Computed values

When a substitutional W impurity (W_Si) in c-silicon (uncharged, 2 unpaired e⁻) is calculated with r²SCAN + T-matrix (remark: not checked against measurements; leaves out scattering by the defect's spin or reorientation), the phonon frequency at the scattering resonance is 2.2 THz.
We ran r²SCAN-D4//ωB97X-D3(BJ) on gaseous NMe2⁺ (triplet, cation of: dimethylaminyl radical) (remark: a ground state's spin is unsure; the ion is taken intact, though it has a lower isomer) and found that its S–T gap E_singlet − E_triplet (without ZPVE) is 0.29 eV.
When Ba-doped, O-deficient tetragonal Hf0.5Zr0.5O2 (P42/nmc) with Ba on 3.12% of cation sites and compensating vacancies on 1.56% of O sites (in-plane cell vectors of the polar phase's (001) plane scaled by -2% biaxial strain, own orientation of lowest energy, one special quasi-random Zr16Hf15BaO63 cell) is calculated with HSE06 on r²SCAN+rVV10 geometries (remark: not checked against measurements; the tetragonal cell is distorted, and is tetragonal only on average), the calculated energy band gap (counting any defect levels) is 5.45 eV.
When a C atom (bonded to 2 H and 2 C; one of 2 alike) of gaseous bis(ethylcyclopentadienyl)magnesium (Mg(EtCp)2) (free molecule) is calculated with r²SCAN on r²SCAN+rVV10 geometries, the Q_Bader of C (ground state) is 0.11 e and the Bader charge of C with the core hole (hole charge included) is -1.08 e.
We ran r²SCAN+rVV10 on NH3 adsorbed on 4H-SiC(0001), with one OH on each top Si atom (coverage 1.02 per nm², intact) (remark: an idealized termination) and found that its shortest hydrogen bond donated by surface O-H groups, H···N distance is 1.62 angstrom and its largest Δr(N–H) upon adsorption is -0.002 angstrom.
We ran rev-vdW-DF2 on the splitting of cyclo[CH2CH2CH2CHCHCH] into cyclohexa-1,3-diene and atomic hydrogen on ruthenium (10-11) (all species adsorbed) (chd: 1,3-cyclohexadiene) (remark: this method missed its lab check) and found that its activation barrier relative to the adsorbed reactant is 0.04 eV.
When F⁻ attack on a SiH2(GeH3)-GeH3 cluster representing SiGe with Si–Ge bond rupture in aqueous medium (explicit solvation by 3 further H2O, 1 mol dm⁻³ etchant, associative mechanism as an alternative to the lowest route found) is calculated with LC-ωPBE-D3(BJ)/SMD//B3LYP-D4 (remark: this method missed its lab check; rough, as a constrained structure stands in for a saddle; ωB97M-V's barriers for Ge and SiGe are far above those from measured etch rates), the largest free energy barrier at 25 °C measured from the reactants or any preceding minimum is 102.6 kJ mol⁻¹.
We ran r²SCAN ΔSCF on r²SCAN+rVV10 geometries on a Cl atom (bonded to 3 Ir of the surface) of the adsorbed product of the step AlCl3 → AlCl2* + Cl* on bare Ir(111) (coverage 0.98 per nm²) (remark: its lab check passed, but had no case like this; the product may have lower forms) and found that its binding energy E_b of the chlorine 2p3/2 level with respect to the Fermi energy after calibration to one experimental line is 198.74 eV.
When the reaction AsH3(g) → AsH2* + H* (dissociative adsorption) at two bonded surface atoms (bare Ge and bare Ge) on H-terminated Ge(110) except at the reaction site (cell cross-section 1.36 nm² parallel to the surface) is calculated with r²SCAN+rVV10 (remark: this method missed its lab check on barriers), the energy barrier measured from the adsorbed state is 0.66 eV, the apparent barrier referenced to separated reactants is 0.00 eV and the ΔE‡_rev is 1.82 eV.
When gaseous CF2=CH (name: 2,2-difluorovinyl radical) is calculated with B2GP-PLYP-D3(BJ)//ωB97X-D3(BJ), the AEA is 1.87 eV.
We ran PBEsol + Landauer transport on the Σ37 (743)[-111] symmetric tilt grain boundary in bcc W (remark: the same calculation in r2SCAN missed its lab check; may depend on the cell's size) and found that its areal resistance is 1.11 fΩ m², its mean electron reflection probability is 50.5 % and its G/A (Landauer) is 0.4553 ×10¹⁵ S/m².
We ran r²SCAN+rVV10 on a C atom (bonded to O, and to Hf of the surface) of intact adsorbed CO on amorphous HfO2 with 6.7 OH per nm² (coverage 0.84 per nm²) (remark: one small patch, and a learned potential made the glass) and found that its C–O bond length is 1.13 angstrom, its C–Hf bond length to the surface is 2.58 angstrom and its height h above the top non-H atom of the adsorbate-free slab is -1.5 angstrom.
When the intermediate in the aqueous cleavage of the Si-C bond of Si(OH)3-CH2OH (a cluster model of a low-k film, as made or after a plasma) by F⁻ (3 further explicit waters, etchant at 1 mol/L, associative path; at this point: adduct) is calculated with ωB97M-V/SMD//B3LYP-D4, the Si-C Wiberg bond order (bond to the leaving group) is 0.71, the intrinsic atomic orbital partial charge on the central silicon atom is 1.81 e, the charge of the departing C atom in the intrinsic atomic orbital basis is -0.48 e and the Si-F Wiberg bond order (new bond) is 0.44.
When Mo(NH)Br(ad) → Mo(NH)(ad) + Br(ad) on β-Mo2N(001) (Mo/N-terminated) is calculated with optB88-vdW//rev-vdW-DF2 (remark: this method puts whole depositions too far uphill; the program warned about an electronic state), the ΔE of reaction with adsorbates at infinite separation is 0.64 eV.
When an O atom (neighbours Ga at 1.81 Å (which has 4 O), Ga at 1.82 Å (4 O); 3.42 Å from the defect) at an O vacancy holding one H (charge -1; as H on metal; the missing O was bonded to 1 In, 1 Ga and 1 Zn; nearest metals Zn at 1.5 Å, Ga at 1.6 Å, In at 2.4 Å, Ga at 3.1 Å and Zn at 3.3 Å) in a-InGaZnO (In:Ga:Zn = 1:3:2) is calculated with LAK on r²SCAN geometries (remark: such values missed their lab check; a learned potential made the glass; the structure isn't a minimum in HSE06; metals trap two of the electrons, and in HSE06 such forms are almost never as stable as charge +1), the ¹⁷O quadrupolar coupling constant C_Q is 4.55 MHz and the quadrupole asymmetry parameter η is 0.83.
When the RhH(PF3)4/(CH3)2NNH2 thermal ALD process for Rh on Rh(111) (doses: 10 Pa for 2 s then 100 Pa for 10 s, with 5 s purges) is calculated with a mean-field microkinetic model on rev-vdW-DF2 (worse than guessing on published processes) (remark: this model missed its lab check; self-limited growth, with solid Rh2P favoured; the precursor alone deposits more if its residues can form a compound; growth that counts as self-limited may still rise with the dose), the net growth per cycle (GPC) of Rh at 200 °C is 3.9 atoms/nm².
When AgAuZn2 (Fm-3m) is calculated with RPBE + Boltzmann transport (remark: the same calculation in r2SCAN missed its lab check), the ρ_ph(295 K) is 8.51 uOhm cm, the ρ_ph(373 K) is 10.8 uOhm cm and the ρ_ph(673 K) is 19.5 uOhm cm.
When the gas-phase ion-pair formation e⁻ + GeF4(py) → GeF3(py)⁺ + F⁻ + e⁻ (py: pyridine) is calculated with PBE0-D3(BJ)//ωB97X-D3(BJ) (remark: not checked against measurements), the 0 K thermochemical threshold energy is 8.06 eV.
We ran r²SCAN with HSE06 band edges on Zn on La's site in hexagonal La2O3 (P-3m1) (with the pure elements as reservoirs) (remark: not checked against measurements) and found that its formation energy for E_F in the middle of the band gap is 5.84 eV and its most stable charge state with the Fermi level at midgap is -1 e.
When the Cl-H pair (Cl_O–H_i) in α-alumina (No. 167) (charge 0, atom: O with 3 Al at 1.83 to 1.92 Å, 2.7 Å from the defect) is calculated with DFT (r2SCAN), the QTAIM atomic charge of O in the ground state is -1.65 e and the shift in the QTAIM atomic charge of O from its value in the defect-free crystal is 0.02 e.
When a vacant Si site (Va_Si) in ditantalum silicide (No. 140) is calculated with DFT (r2SCAN) (remark: this method missed its lab check on diffusion in compounds; a lower path may exist), the migration barrier in the basal plane is 6.98 eV and the basal-plane diffusion activation energy Q, E_f + E_m, stoichiometric composition at 300 °C is 9.70 eV.
We ran HSE06 on r²SCAN+rVV10 geometries on wurtzite AlN co-doped with Ca (16.7% of cation sites) and Si (16.7% of cation sites) ((0001) film, -2% epitaxial strain, one Al32Ca8Si8N48 SQS supercell) (remark: this method missed its lab check) and found that its calculated energy band gap (counting any defect levels) is 3.82 eV.
When the reaction between adsorbed NH3 and adsorbed Br giving adsorbed NH2 and adsorbed HBr on Si-terminated C49-TiSi2(021) (indexed with a < c < b) is calculated with optB88-vdW//rev-vdW-DF2 (remark: the same calculation in rev-vdW-DF2 missed its lab check), the E_a relative to separately adsorbed reactants is 1.11 eV.
When an In atom (bonded to 7 O; 3.64 Å from the defect) at an O vacancy holding two H (charge 0; as two H on metals; the missing O was bonded to 3 In and 1 Zn; nearest metals In at 2.0 Å, In at 2.2 Å, In at 2.3 Å, Zn at 3.1 Å and Ga at 3.6 Å) in a-InGaZnO (In:Ga:Zn = 2:1:1) is calculated with DFT (r2SCAN) (remark: not checked against measurements; a learned potential made the glass; with the core hole its sign may differ), the In 1s binding energy shift without final-state effects, relative to the In average in the defect-free film is -0.23 eV and the initial-state indium 1s core-electron binding energy minus that of the same atom without the defect is 0.00 eV.